Calculated properties

compound	symmetry	case	functional	result
full-Heusler MnFe2Si	-	(110) slab, slab: large	BEEF-vdW, on RPBE's structures	adsorption energy ΔE_N calculated with the BEEF-vdW functional -0.50 eV; adsorption energy ΔE_O calculated with the BEEF-vdW functional -1.16 eV; BEEF-vdW adsorption energy of N relative to that of O 0.66 eV
V3CuCa5O13	P63/m	-	r2SCAN meta-GGA	formation enthalpy -2.95 eV per atom